Relaxed structures from a DFT study of Cl substituting for Si at the coincidence interface of Si-terminated CoSi2(111) with Ta-terminated WC-type TaN(0001)

They can include metastable forms and reference structures, such as a clean host or a free molecule. Learned potentials proposed many of the starting structures, and made any amorphous part.

A periodic cell (ClCo35N36Si69Ta48), relaxed in r2SCAN with the first 45 atoms held:
189
Lattice="9.3964 3.255 0 -7.5171 6.51 0 -0.1639 0.9145 26.5371" pbc="T T T"
Si 1.687 0.742 0.128
Si -0.131 4.011 0.103
Si 3.576 4.045 0.129
Si 7.318 3.988 0.099
Si -3.946 4.058 0.101
Si -2.024 7.272 0.135
Si 1.707 7.274 0.096
N 1.868 2.199 21.622
N -0.972 2.737 21.575
N 6.531 3.838 21.599
N 3.727 4.382 21.619
N 0.939 4.903 21.608
N -1.88 5.462 21.583
N -4.708 6.033 21.604
N 5.61 6.568 21.572
N -2.832 8.194 21.626
N 2.803 7.103 21.67
N -0.011 7.632 21.677
N 1.852 9.805 21.669
Ta 0.573 3.221 23.025
Ta 5.259 4.99 23.018
Ta -3.072 6.56 23.031
Ta -2.212 3.837 23.082
Ta 8.086 4.396 23.073
Ta 2.438 5.461 23.113
Ta -0.325 5.97 23.085
Ta -5.94 7.055 23.11
Ta 4.397 7.661 23.074
Ta -1.253 8.77 23.114
Ta 3.425 2.756 23.169
Ta 1.547 8.18 23.328
Si 5.187 3.729 25.204
Si 1.699 3.808 25.207
Si 3.328 7.011 25.234
Si -0.369 7.232 25.238
Si -4.138 7.261 25.209
Si 1.672 10.322 25.232
Si -2.219 3.852 25.54
Co -0.35 2.758 25.626
Co -2.204 6.015 25.647
Co 5.301 6.028 25.629
Co -5.937 5.936 25.697
Co 1.456 6.027 25.702
Co -0.284 9.345 25.703
Co 3.421 2.764 26.134
Si -0.196 1.82 1.57
Si -2.059 5.087 1.577
Si 1.683 5.085 1.585
Si 5.443 5.094 1.573
Si -0.181 8.344 1.586
Si 3.568 8.332 1.582
Si 3.561 1.82 1.79
Co -3.945 3.998 2.343
Co -0.195 3.986 2.343
Co 7.319 4.003 2.341
Co 1.687 7.247 2.349
Co 1.647 0.717 2.377
Co 3.567 4.031 2.378
Co -2.038 7.232 2.384
Si -2.077 2.907 3.141
Si 3.567 6.187 3.149
Si 1.674 2.906 3.153
Si 5.45 2.912 3.151
Si -0.173 6.141 3.156
Si -3.955 6.152 3.154
Si 1.655 9.403 3.154
Si -3.976 3.969 4.66
Si -0.219 3.962 4.66
Si 3.542 3.968 4.684
Si 7.299 3.971 4.659
Si -5.864 7.217 4.677
Si -2.094 7.218 4.686
Si 1.662 7.221 4.666
Co -2.106 2.88 5.437
Co 1.66 2.874 5.438
Co 5.425 2.881 5.439
Co -3.984 6.134 5.439
Co -0.216 6.126 5.444
Co 3.542 6.135 5.44
Co 1.65 9.387 5.44
Si -0.228 1.793 6.193
Si 3.541 1.791 6.199
Si -2.103 5.047 6.198
Si 1.658 5.042 6.2
Si 5.415 5.045 6.219
Si -0.222 8.293 6.203
Si 3.53 8.3 6.199
Si 1.628 2.845 7.725
Si -2.149 2.864 7.726
Si 5.415 2.865 7.723
Si -4.005 6.115 7.726
Si -0.246 6.102 7.742
Si 3.516 6.083 7.726
Si 1.637 9.357 7.727
Co -0.286 1.776 8.507
Co 3.543 1.786 8.505
Co -2.144 5.016 8.507
Co 1.64 5.004 8.503
Co 5.388 5.016 8.548
Co 3.513 8.237 8.51
Co -0.244 8.277 8.507
Si -5.884 7.19 9.122
Si -4.026 3.913 9.302
Si -0.261 3.939 9.285
Si 3.525 3.92 9.303
Si 7.258 3.939 9.301
Si -2.12 7.184 9.293
Si 1.623 7.167 9.284
Si -2.261 4.941 10.722
Si 1.719 4.928 10.716
Si -0.262 8.373 10.717
Si 3.5 1.742 10.762
Si -0.283 1.754 10.765
Si 5.372 4.991 10.817
Si 3.485 8.226 10.769
Co -5.918 7.16 11.332
Co -0.295 3.948 11.626
Co 1.587 7.127 11.626
Co -2.121 7.152 11.641
Co 7.168 3.84 11.795
Co -3.948 3.86 11.799
Co 3.472 3.987 11.794
Cl -0.272 6.08 12.092
Si -2.062 2.699 12.208
Si 1.639 2.691 12.235
Si 5.227 2.801 12.199
Si -4.184 6.101 12.233
Si 3.535 6.184 12.202
Si 1.702 9.423 12.242
Ta 5.327 4.948 14.128
Ta -5.948 7.122 14.243
Ta 3.44 2.799 14.323
Ta 8.129 4.384 14.331
Ta 4.408 7.663 14.326
Ta 0.565 3.337 14.423
Ta -2.191 3.909 14.383
Ta 2.467 5.469 14.37
Ta -0.313 6.029 14.428
Ta -3.085 6.611 14.43
Ta 1.574 8.145 14.424
Ta -1.215 8.712 14.382
N 1.87 2.233 15.797
N -0.968 2.767 15.846
N 6.576 3.864 15.778
N 3.758 4.39 15.774
N -4.698 6.033 15.802
N 5.62 6.571 15.777
N 2.824 7.093 15.846
N 1.876 9.815 15.803
N 0.92 4.944 15.882
N -1.869 5.499 15.888
N 0.005 7.636 15.891
N -2.812 8.217 15.85
Ta 5.315 4.938 17.218
Ta -5.96 7.107 17.247
Ta 3.439 2.768 17.258
Ta 0.617 3.303 17.281
Ta -2.207 3.849 17.27
Ta 8.134 4.393 17.258
Ta 2.503 5.477 17.276
Ta -0.318 6.023 17.319
Ta -3.143 6.571 17.284
Ta 4.375 7.649 17.257
Ta 1.564 8.193 17.298
Ta -1.259 8.74 17.28
N 1.873 2.213 18.718
N -0.957 2.755 18.719
N 6.562 3.852 18.707
N 3.749 4.389 18.71
N 0.937 4.93 18.735
N -1.891 5.474 18.732
N -4.716 6.021 18.715
N 5.619 6.559 18.702
N 2.808 7.105 18.74
N -2.83 8.198 18.729
N 1.869 9.814 18.732
N -0.005 7.653 18.754
Ta 5.304 4.929 20.147
Ta 3.43 2.76 20.184
Ta 0.615 3.295 20.165
Ta -2.21 3.842 20.158
Ta 8.122 4.377 20.171
Ta 2.495 5.474 20.189
Ta -0.318 6.014 20.193
Ta -3.147 6.562 20.168
Ta -5.969 7.098 20.181
Ta 4.366 7.65 20.172
Ta 1.553 8.185 20.236
Ta -1.267 8.726 20.191

A periodic cell (ClCo35N36Si69Ta48), relaxed in r2SCAN with the first 45 atoms held:
189
Lattice="9.3964 3.255 0 -7.5171 6.51 0 -0.1639 0.9145 26.5371" pbc="T T T"
Si 1.687 0.742 0.128
Si -0.131 4.011 0.103
Si 3.576 4.045 0.129
Si 7.318 3.988 0.099
Si -3.946 4.058 0.101
Si -2.024 7.272 0.135
Si 1.707 7.274 0.096
N 1.868 2.199 21.622
N -0.972 2.737 21.575
N 6.531 3.838 21.599
N 3.727 4.382 21.619
N 0.939 4.903 21.608
N -1.88 5.462 21.583
N -4.708 6.033 21.604
N 5.61 6.568 21.572
N -2.832 8.194 21.626
N 2.803 7.103 21.67
N -0.011 7.632 21.677
N 1.852 9.805 21.669
Ta 0.573 3.221 23.025
Ta 5.259 4.99 23.018
Ta -3.072 6.56 23.031
Ta -2.212 3.837 23.082
Ta 8.086 4.396 23.073
Ta 2.438 5.461 23.113
Ta -0.325 5.97 23.085
Ta -5.94 7.055 23.11
Ta 4.397 7.661 23.074
Ta -1.253 8.77 23.114
Ta 3.425 2.756 23.169
Ta 1.547 8.18 23.328
Si 5.187 3.729 25.204
Si 1.699 3.808 25.207
Si 3.328 7.011 25.234
Si -0.369 7.232 25.238
Si -4.138 7.261 25.209
Si 1.672 10.322 25.232
Si -2.219 3.852 25.54
Co -0.35 2.758 25.626
Co -2.204 6.015 25.647
Co 5.301 6.028 25.629
Co -5.937 5.936 25.697
Co 1.456 6.027 25.702
Co -0.284 9.345 25.703
Co 3.421 2.764 26.134
Si -0.179 1.836 1.57
Si -5.809 5.093 1.581
Si -2.041 5.102 1.576
Si 1.699 5.102 1.584
Si 5.459 5.111 1.571
Si -0.164 8.361 1.585
Si 3.587 1.844 1.789
Co -3.923 4.017 2.339
Co -0.175 4.004 2.343
Co 7.337 4.023 2.34
Co 1.709 7.267 2.346
Co 1.672 0.739 2.374
Co 3.585 4.053 2.378
Co -2.015 7.253 2.382
Si -2.054 2.93 3.145
Si 1.698 2.928 3.15
Si -3.927 6.175 3.146
Si -0.148 6.162 3.148
Si 3.593 6.21 3.145
Si 1.678 9.428 3.142
Si 5.473 2.937 3.151
Si -3.929 4.015 4.654
Si -0.176 4.003 4.661
Si 3.584 4.008 4.68
Si 7.336 4.017 4.658
Si -5.814 7.263 4.676
Si -2.043 7.268 4.684
Si 1.706 7.257 4.663
Co -2.062 2.931 5.441
Co 1.707 2.92 5.437
Co 5.462 2.929 5.437
Co -3.922 6.188 5.428
Co -0.17 6.167 5.437
Co 3.595 6.173 5.431
Co 1.694 9.431 5.423
Si 3.587 8.35 6.142
Si -0.18 1.839 6.177
Si 3.587 1.841 6.219
Si -2.05 5.094 6.221
Si 1.713 5.09 6.198
Si 5.468 5.089 6.231
Si -0.179 8.344 6.19
Si -2.084 2.937 7.73
Si 1.705 2.918 7.723
Si 5.452 2.928 7.721
Si 3.603 6.131 7.719
Si -3.897 6.197 7.709
Si -0.177 6.165 7.724
Si 1.702 9.427 7.707
Co 3.653 8.311 8.41
Co -0.213 1.859 8.479
Co 1.715 5.078 8.507
Co -0.207 8.338 8.484
Co 3.591 1.85 8.55
Co -2.056 5.099 8.558
Co 5.468 5.068 8.577
Si -5.835 7.231 9.135
Si 1.729 7.283 9.144
Si -3.888 3.972 9.317
Si 3.574 4.002 9.337
Si 7.35 3.976 9.306
Si -0.17 4.05 9.291
Si -2.079 7.249 9.321
Si 3.702 8.271 10.644
Si -0.159 1.983 10.669
Si -0.276 8.313 10.713
Si 3.514 1.775 10.792
Si 5.468 5.042 10.836
Si -2.059 5.082 10.815
Si 1.716 5.085 10.755
Co -5.923 7.199 11.377
Co 1.792 7.272 11.364
Co -0.162 4.117 11.745
Co 7.218 3.841 11.78
Co -3.785 3.877 11.827
Co 3.519 4.056 11.794
Co -2.168 7.156 11.878
Si -0.036 6.368 12.066
Si -1.901 2.723 12.231
Si 5.279 2.868 12.178
Si 3.612 6.274 12.161
Si 1.709 2.78 12.252
Si -4.196 6.087 12.277
Cl 1.77 9.651 12.581
Ta 5.323 4.934 14.137
Ta 3.444 2.795 14.319
Ta 2.457 5.453 14.326
Ta -5.931 7.134 14.28
Ta 4.402 7.656 14.34
Ta 0.534 3.328 14.403
Ta -2.225 3.903 14.407
Ta 8.101 4.396 14.384
Ta -0.381 5.984 14.436
Ta 1.554 8.088 14.395
Ta -1.214 8.687 14.367
Ta -3.091 6.59 14.455
N 1.867 2.226 15.793
N -0.989 2.75 15.848
N 6.551 3.847 15.787
N 3.744 4.393 15.758
N -4.715 6.03 15.814
N 5.605 6.559 15.793
N 2.807 7.078 15.821
N 1.87 9.799 15.806
N 0.918 4.914 15.871
N -1.912 5.478 15.913
N 0.006 7.63 15.87
N -2.817 8.207 15.851
Ta 5.301 4.929 17.224
Ta 3.431 2.762 17.256
Ta 0.608 3.293 17.28
Ta -2.221 3.837 17.285
Ta 8.123 4.38 17.269
Ta 2.491 5.466 17.265
Ta -0.327 6.01 17.311
Ta -3.156 6.565 17.298
Ta -5.971 7.099 17.256
Ta 4.36 7.64 17.26
Ta 1.554 8.181 17.29
Ta -1.266 8.731 17.279
N 1.867 2.209 18.717
N -0.963 2.748 18.722
N 6.553 3.843 18.709
N 3.74 4.384 18.708
N 0.929 4.924 18.728
N -1.895 5.469 18.735
N -4.725 6.014 18.719
N 5.609 6.552 18.706
N 2.799 7.097 18.735
N -0.011 7.644 18.747
N -2.837 8.194 18.729
N 1.862 9.804 18.731
Ta 5.299 4.925 20.15
Ta 3.426 2.757 20.185
Ta 0.612 3.292 20.165
Ta -2.213 3.839 20.163
Ta 8.119 4.373 20.175
Ta 2.49 5.47 20.187
Ta -0.321 6.011 20.192
Ta -3.15 6.559 20.171
Ta -5.973 7.095 20.185
Ta 4.36 7.646 20.174
Ta 1.549 8.181 20.235
Ta -1.27 8.723 20.191

A periodic cell (ClCo35N36Si69Ta48), relaxed in r2SCAN with the first 45 atoms held:
189
Lattice="9.3964 3.255 0 -7.5171 6.51 0 -0.1639 0.9145 26.5371" pbc="T T T"
Si 1.687 0.742 0.128
Si -0.131 4.011 0.103
Si 3.576 4.045 0.129
Si 7.318 3.988 0.099
Si -3.946 4.058 0.101
Si -2.024 7.272 0.135
Si 1.707 7.274 0.096
N 1.868 2.199 21.622
N -0.972 2.737 21.575
N 6.531 3.838 21.599
N 3.727 4.382 21.619
N 0.939 4.903 21.608
N -1.88 5.462 21.583
N -4.708 6.033 21.604
N 5.61 6.568 21.572
N -2.832 8.194 21.626
N 2.803 7.103 21.67
N -0.011 7.632 21.677
N 1.852 9.805 21.669
Ta 0.573 3.221 23.025
Ta 5.259 4.99 23.018
Ta -3.072 6.56 23.031
Ta -2.212 3.837 23.082
Ta 8.086 4.396 23.073
Ta 2.438 5.461 23.113
Ta -0.325 5.97 23.085
Ta -5.94 7.055 23.11
Ta 4.397 7.661 23.074
Ta -1.253 8.77 23.114
Ta 3.425 2.756 23.169
Ta 1.547 8.18 23.328
Si 5.187 3.729 25.204
Si 1.699 3.808 25.207
Si 3.328 7.011 25.234
Si -0.369 7.232 25.238
Si -4.138 7.261 25.209
Si 1.672 10.322 25.232
Si -2.219 3.852 25.54
Co -0.35 2.758 25.626
Co -2.204 6.015 25.647
Co 5.301 6.028 25.629
Co -5.937 5.936 25.697
Co 1.456 6.027 25.702
Co -0.284 9.345 25.703
Co 3.421 2.764 26.134
Si -0.163 1.837 1.571
Si -5.793 5.092 1.581
Si -2.022 5.102 1.577
Si 1.715 5.102 1.585
Si 5.475 5.109 1.571
Si -0.148 8.362 1.585
Si 3.61 1.843 1.788
Co -3.902 4.016 2.34
Co -0.155 4.003 2.347
Co 7.356 4.024 2.341
Co 1.728 7.268 2.346
Co 1.691 0.739 2.374
Co 3.605 4.05 2.379
Co -1.991 7.252 2.386
Si -2.029 2.929 3.149
Si -3.904 6.175 3.139
Si 3.615 6.209 3.139
Si 1.701 9.428 3.143
Si 1.722 2.927 3.153
Si 5.498 2.936 3.157
Si -0.124 6.162 3.155
Si -3.884 4.007 4.656
Si -0.134 4.005 4.667
Si 3.626 4 4.684
Si 7.381 4.017 4.66
Si -5.774 7.259 4.677
Si -1.995 7.271 4.69
Si 1.747 7.256 4.662
Co -2.012 2.926 5.447
Co 1.746 2.912 5.44
Co 5.517 2.933 5.448
Co -3.874 6.184 5.416
Co -0.119 6.174 5.447
Co 3.637 6.166 5.421
Co 1.734 9.43 5.426
Si 3.633 8.348 6.123
Si -0.134 1.833 6.204
Si 3.64 1.838 6.201
Si -1.999 5.094 6.211
Si 1.759 5.082 6.199
Si 5.519 5.094 6.236
Si -0.129 8.344 6.219
Si -2.004 2.924 7.744
Si 1.761 2.909 7.73
Si 5.552 2.941 7.74
Si 3.657 6.135 7.707
Si -3.831 6.198 7.702
Si -0.112 6.16 7.738
Si 1.765 9.416 7.713
Co 3.698 8.31 8.379
Co -0.139 1.818 8.524
Co 3.685 1.86 8.505
Co -1.986 5.09 8.527
Co 1.783 5.07 8.503
Co -0.111 8.334 8.537
Co 5.523 5.101 8.582
Si -5.726 7.242 9.145
Si 1.791 7.248 9.204
Si -0.102 4.001 9.289
Si 3.649 4 9.328
Si 7.392 3.981 9.326
Si -3.824 4.015 9.351
Si -1.982 7.243 9.35
Si 3.62 8.319 10.54
Si 3.661 1.822 10.747
Si 1.814 5.098 10.746
Si -0.091 1.812 10.755
Si -1.929 5.09 10.794
Si 5.541 5.086 10.835
Si -0.079 8.334 10.782
Co -5.738 7.192 11.395
Co 1.922 7.34 11.542
Co -0.045 4.027 11.64
Co 7.279 3.901 11.775
Co 3.592 4.085 11.795
Co -1.858 7.223 11.771
Co -3.681 3.918 11.865
Si 3.731 6.247 12.146
Si 0.143 6.264 12.087
Si -1.794 2.758 12.25
Si 1.791 2.771 12.246
Si 5.339 2.882 12.177
Si 1.779 9.531 12.245
Cl -4.44 5.986 12.636
Ta 5.317 4.929 14.15
Ta 3.437 2.81 14.315
Ta 2.431 5.462 14.289
Ta -5.98 7.142 14.283
Ta 0.524 3.324 14.387
Ta -2.241 3.884 14.42
Ta 8.114 4.361 14.359
Ta -0.409 6 14.449
Ta 4.351 7.615 14.38
Ta 1.53 8.113 14.364
Ta -1.226 8.686 14.376
Ta -3.091 6.601 14.46
N 1.85 2.23 15.786
N -0.992 2.753 15.846
N 6.549 3.849 15.785
N 3.735 4.395 15.754
N -4.733 6.025 15.823
N 5.596 6.555 15.808
N 2.788 7.076 15.819
N -2.831 8.2 15.849
N 1.861 9.797 15.8
N 0.905 4.92 15.854
N -1.936 5.484 15.914
N -0.015 7.629 15.878
Ta 5.293 4.927 17.227
Ta 3.42 2.763 17.253
Ta 0.599 3.296 17.273
Ta -2.228 3.838 17.288
Ta 8.116 4.381 17.263
Ta 2.481 5.465 17.257
Ta -0.336 6.011 17.309
Ta -3.168 6.565 17.3
Ta -5.981 7.099 17.256
Ta 4.349 7.638 17.268
Ta 1.544 8.181 17.287
Ta -1.275 8.731 17.282
N 1.86 2.21 18.715
N -0.968 2.748 18.72
N 6.548 3.844 18.709
N 3.732 4.384 18.706
N 0.924 4.924 18.725
N -1.902 5.468 18.736
N -4.733 6.014 18.72
N 5.603 6.551 18.71
N 2.791 7.096 18.734
N -0.016 7.644 18.747
N -2.844 8.195 18.73
N 1.855 9.804 18.73
Ta 3.423 2.758 20.184
Ta 0.609 3.292 20.163
Ta -2.217 3.839 20.163
Ta 8.116 4.373 20.173
Ta 5.295 4.924 20.15
Ta 2.487 5.47 20.185
Ta -0.324 6.011 20.191
Ta -3.154 6.56 20.172
Ta -5.977 7.096 20.184
Ta 4.356 7.646 20.176
Ta 1.545 8.181 20.233
Ta -1.274 8.723 20.191

A periodic cell (ClCo35N36Si69Ta48), relaxed in r2SCAN with the first 45 atoms held:
189
Lattice="9.3964 3.255 0 -7.5171 6.51 0 -0.1639 0.9145 26.5371" pbc="T T T"
Si 1.687 0.742 0.128
Si -0.131 4.011 0.103
Si 3.576 4.045 0.129
Si 7.318 3.988 0.099
Si -3.946 4.058 0.101
Si -2.024 7.272 0.135
Si 1.707 7.274 0.096
N 1.868 2.199 21.622
N -0.972 2.737 21.575
N 6.531 3.838 21.599
N 3.727 4.382 21.619
N 0.939 4.903 21.608
N -1.88 5.462 21.583
N -4.708 6.033 21.604
N 5.61 6.568 21.572
N -2.832 8.194 21.626
N 2.803 7.103 21.67
N -0.011 7.632 21.677
N 1.852 9.805 21.669
Ta 0.573 3.221 23.025
Ta 5.259 4.99 23.018
Ta -3.072 6.56 23.031
Ta -2.212 3.837 23.082
Ta 8.086 4.396 23.073
Ta 2.438 5.461 23.113
Ta -0.325 5.97 23.085
Ta -5.94 7.055 23.11
Ta 4.397 7.661 23.074
Ta -1.253 8.77 23.114
Ta 3.425 2.756 23.169
Ta 1.547 8.18 23.328
Si 5.187 3.729 25.204
Si 1.699 3.808 25.207
Si 3.328 7.011 25.234
Si -0.369 7.232 25.238
Si -4.138 7.261 25.209
Si 1.672 10.322 25.232
Si -2.219 3.852 25.54
Co -0.35 2.758 25.626
Co -2.204 6.015 25.647
Co 5.301 6.028 25.629
Co -5.937 5.936 25.697
Co 1.456 6.027 25.702
Co -0.284 9.345 25.703
Co 3.421 2.764 26.134
Si -0.179 1.835 1.569
Si -5.811 5.09 1.58
Si -2.042 5.101 1.576
Si 1.697 5.101 1.584
Si 5.458 5.108 1.57
Si -0.165 8.36 1.584
Si 3.585 1.841 1.788
Co -3.925 4.013 2.339
Co -0.178 4.003 2.344
Co 7.338 4.022 2.338
Co 1.707 7.266 2.346
Co 1.67 0.735 2.375
Co 3.584 4.05 2.376
Co -2.015 7.25 2.381
Si -2.056 2.927 3.146
Si 1.696 2.926 3.144
Si 5.473 2.936 3.147
Si -3.929 6.172 3.141
Si 3.59 6.207 3.145
Si 1.677 9.424 3.146
Si -0.149 6.161 3.15
Si -3.935 4.007 4.654
Si -0.185 4 4.663
Si 3.583 4.006 4.678
Si 7.341 4.011 4.655
Si -5.817 7.251 4.677
Si -2.047 7.266 4.682
Si 1.702 7.255 4.663
Co -2.071 2.921 5.445
Co 1.699 2.911 5.426
Co 5.472 2.929 5.43
Co -3.923 6.174 5.422
Co -0.178 6.17 5.44
Co 3.588 6.174 5.43
Co 1.694 9.424 5.431
Si -0.186 1.833 6.18
Si 3.588 1.836 6.179
Si -2.052 5.084 6.215
Si 1.704 5.083 6.177
Si 5.457 5.089 6.234
Si -0.177 8.34 6.21
Si 3.586 8.346 6.172
Si -2.107 2.92 7.74
Si 1.691 2.902 7.712
Si 5.477 2.931 7.706
Si -3.905 6.18 7.7
Si -0.181 6.158 7.727
Si 3.591 6.156 7.719
Si 1.7 9.414 7.717
Co -0.239 1.831 8.48
Co 3.624 1.844 8.474
Co -2.066 5.077 8.548
Co 1.709 5.074 8.466
Co -0.19 8.336 8.527
Co 3.637 8.332 8.464
Co 5.429 5.062 8.589
Si -5.825 7.272 9.137
Si 1.732 7.263 9.177
Si -3.921 3.975 9.336
Si -0.163 4.006 9.292
Si 3.533 3.984 9.334
Si 7.307 3.979 9.319
Si -2.032 7.228 9.29
Si 3.659 1.7 10.662
Si -0.25 1.821 10.705
Si 1.687 5.157 10.713
Si 3.648 8.376 10.7
Si 5.403 5.046 10.848
Si -2.097 5.092 10.793
Si -0.223 8.347 10.771
Co -5.824 7.296 11.379
Co 1.79 7.384 11.431
Co -0.257 4.158 11.64
Co -3.823 3.889 11.823
Co 7.154 3.857 11.818
Co 3.442 4.093 11.827
Co -2.088 7.15 11.861
Si 0.021 6.351 12.084
Si -1.913 2.726 12.224
Si 5.218 2.863 12.188
Si 3.582 6.29 12.165
Si 1.754 9.537 12.237
Si -4.143 6.089 12.268
Cl 1.866 2.549 12.606
Ta 5.317 4.947 14.14
Ta 8.12 4.355 14.338
Ta 2.451 5.469 14.335
Ta -5.948 7.092 14.275
Ta 4.396 7.654 14.347
Ta 3.492 2.807 14.378
Ta 0.525 3.328 14.416
Ta -2.218 3.895 14.402
Ta 1.547 8.106 14.356
Ta -1.211 8.693 14.364
Ta -0.38 5.978 14.453
Ta -3.091 6.595 14.458
N 1.864 2.218 15.805
N -0.976 2.755 15.841
N 6.562 3.854 15.775
N 3.743 4.405 15.779
N -4.716 6.022 15.818
N 5.607 6.562 15.793
N 2.804 7.082 15.825
N 1.874 9.79 15.786
N 0.916 4.911 15.873
N -1.918 5.481 15.914
N -0.007 7.63 15.871
N -2.818 8.215 15.858
Ta 5.307 4.931 17.227
Ta 3.431 2.764 17.27
Ta 0.609 3.293 17.281
Ta -2.218 3.838 17.283
Ta 8.127 4.381 17.257
Ta 2.49 5.469 17.271
Ta -0.329 6.014 17.313
Ta -3.157 6.565 17.301
Ta -5.971 7.097 17.255
Ta 4.36 7.639 17.262
Ta 1.553 8.181 17.283
Ta -1.265 8.734 17.28
N 1.866 2.208 18.719
N -0.962 2.747 18.72
N 6.557 3.845 18.707
N 3.741 4.387 18.712
N 0.929 4.925 18.731
N -1.896 5.468 18.735
N -4.725 6.014 18.72
N 5.611 6.553 18.706
N 2.798 7.099 18.735
N -0.01 7.645 18.747
N -2.835 8.194 18.733
N 1.861 9.805 18.728
Ta 3.427 2.758 20.188
Ta 0.611 3.292 20.166
Ta -2.213 3.839 20.162
Ta 8.119 4.373 20.172
Ta 5.3 4.925 20.15
Ta 2.49 5.471 20.188
Ta -0.321 6.011 20.192
Ta -3.15 6.559 20.172
Ta -5.974 7.095 20.185
Ta 4.36 7.646 20.174
Ta 1.549 8.181 20.233
Ta -1.269 8.723 20.191

A periodic cell (ClCo35N36Si69Ta48), relaxed in r2SCAN with the first 45 atoms held:
189
Lattice="9.3964 3.255 0 -7.5171 6.51 0 -0.1639 0.9145 26.5371" pbc="T T T"
Si 1.687 0.742 0.128
Si -0.131 4.011 0.103
Si 3.576 4.045 0.129
Si 7.318 3.988 0.099
Si -3.946 4.058 0.101
Si -2.024 7.272 0.135
Si 1.707 7.274 0.096
N 1.868 2.199 21.622
N -0.972 2.737 21.575
N 6.531 3.838 21.599
N 3.727 4.382 21.619
N 0.939 4.903 21.608
N -1.88 5.462 21.583
N -4.708 6.033 21.604
N 5.61 6.568 21.572
N -2.832 8.194 21.626
N 2.803 7.103 21.67
N -0.011 7.632 21.677
N 1.852 9.805 21.669
Ta 0.573 3.221 23.025
Ta 5.259 4.99 23.018
Ta -3.072 6.56 23.031
Ta -2.212 3.837 23.082
Ta 8.086 4.396 23.073
Ta 2.438 5.461 23.113
Ta -0.325 5.97 23.085
Ta -5.94 7.055 23.11
Ta 4.397 7.661 23.074
Ta -1.253 8.77 23.114
Ta 3.425 2.756 23.169
Ta 1.547 8.18 23.328
Si 5.187 3.729 25.204
Si 1.699 3.808 25.207
Si 3.328 7.011 25.234
Si -0.369 7.232 25.238
Si -4.138 7.261 25.209
Si 1.672 10.322 25.232
Si -2.219 3.852 25.54
Co -0.35 2.758 25.626
Co -2.204 6.015 25.647
Co 5.301 6.028 25.629
Co -5.937 5.936 25.697
Co 1.456 6.027 25.702
Co -0.284 9.345 25.703
Co 3.421 2.764 26.134
Si -0.195 1.936 1.575
Si -5.827 5.189 1.584
Si -2.059 5.201 1.582
Si 1.682 5.207 1.584
Si 5.441 5.215 1.573
Si -0.187 8.462 1.588
Si 3.564 1.985 1.79
Co -3.943 4.141 2.346
Co -0.194 4.128 2.344
Co 7.316 4.142 2.341
Co 1.686 7.392 2.346
Co 1.657 0.86 2.373
Co 3.566 4.188 2.386
Co -2.045 7.376 2.379
Si -2.075 3.072 3.143
Si 1.675 3.075 3.146
Si -0.173 6.309 3.144
Si 1.656 9.572 3.145
Si 5.449 3.082 3.151
Si -3.952 6.323 3.153
Si 3.567 6.36 3.16
Si 1.656 1.013 4.681
Si -3.978 4.273 4.664
Si -0.219 4.266 4.66
Si 3.537 4.286 4.688
Si 7.296 4.272 4.659
Si -2.101 7.529 4.685
Si 1.657 7.522 4.66
Co -2.1 3.206 5.434
Co 1.659 3.196 5.429
Co 5.415 3.207 5.44
Co -3.981 6.465 5.448
Co -0.221 6.455 5.432
Co 3.533 6.475 5.448
Co 1.651 9.709 5.431
Si -0.228 2.134 6.188
Si 3.533 2.147 6.221
Si -5.863 5.4 6.2
Si -2.103 5.391 6.197
Si 1.655 5.385 6.187
Si 5.415 5.398 6.188
Si -0.226 8.648 6.199
Si -2.135 3.349 7.735
Si 1.63 3.316 7.714
Si 5.367 3.349 7.722
Si -3.988 6.61 7.731
Si -0.244 6.588 7.723
Si 3.506 6.606 7.731
Si 1.621 9.846 7.722
Co -0.256 2.272 8.495
Co 3.504 2.282 8.546
Co -2.124 5.547 8.51
Co 1.628 5.487 8.492
Co 5.37 5.528 8.49
Co -5.864 5.557 8.515
Co -0.282 8.794 8.516
Si 1.63 7.687 9.117
Si 1.633 1.218 9.29
Si -3.999 4.468 9.283
Si -0.262 4.458 9.298
Si 3.485 4.455 9.295
Si 7.248 4.471 9.264
Si -2.145 7.747 9.304
Si -0.174 2.308 10.698
Si 5.255 5.573 10.701
Si -2.136 5.762 10.733
Si 3.473 2.386 10.81
Si -5.877 5.649 10.767
Si 1.602 5.65 10.751
Si -0.313 8.917 10.775
Co 1.617 7.851 11.326
Co -3.965 4.577 11.625
Co 7.221 4.593 11.611
Co -0.297 4.582 11.666
Co 1.576 1.439 11.778
Co 3.539 4.586 11.778
Co -2.249 7.806 11.81
Cl -2.139 3.47 12.097
Si 5.389 3.438 12.192
Si 1.658 3.632 12.182
Si -4.211 6.721 12.224
Si 3.391 6.806 12.231
Si -0.171 6.907 12.214
Si 1.629 9.89 12.245
Ta 3.44 2.64 14.142
Ta 5.314 4.855 14.334
Ta 2.515 5.344 14.313
Ta -5.962 7.009 14.338
Ta 1.567 8.045 14.257
Ta -1.25 8.591 14.324
Ta 0.569 3.184 14.387
Ta -2.202 3.748 14.419
Ta 8.102 4.3 14.397
Ta -0.314 5.848 14.447
Ta -3.089 6.435 14.408
Ta 4.427 7.585 14.414
N 1.882 2.127 15.781
N 6.551 3.762 15.824
N 3.745 4.299 15.764
N -4.697 5.955 15.85
N 2.82 7.011 15.796
N 0 7.55 15.815
N -2.81 8.111 15.788
N 1.864 9.725 15.8
N -0.97 2.677 15.882
N 0.944 4.827 15.859
N -1.884 5.369 15.897
N 5.633 6.485 15.865
Ta 3.438 2.694 17.225
Ta 0.622 3.23 17.276
Ta -2.206 3.777 17.308
Ta 8.13 4.314 17.278
Ta 5.309 4.861 17.258
Ta 2.497 5.405 17.257
Ta -0.316 5.951 17.294
Ta -3.142 6.501 17.281
Ta -5.961 7.035 17.262
Ta 4.368 7.581 17.28
Ta 1.557 8.118 17.259
Ta -1.262 8.664 17.26
N 1.876 2.166 18.713
N -0.95 2.703 18.729
N 6.559 3.793 18.718
N 3.739 4.334 18.708
N 0.936 4.882 18.725
N -1.887 5.432 18.734
N -4.714 5.975 18.724
N 5.615 6.511 18.724
N 2.798 7.056 18.73
N -0.005 7.602 18.734
N -2.832 8.15 18.714
N 1.866 9.756 18.732
Ta 3.43 2.733 20.177
Ta 0.617 3.269 20.164
Ta -2.209 3.817 20.167
Ta 8.123 4.349 20.178
Ta 5.3 4.9 20.156
Ta 2.492 5.447 20.182
Ta -0.318 5.989 20.185
Ta -3.146 6.538 20.166
Ta -5.97 7.073 20.184
Ta 4.361 7.624 20.178
Ta 1.55 8.158 20.227
Ta -1.267 8.698 20.185
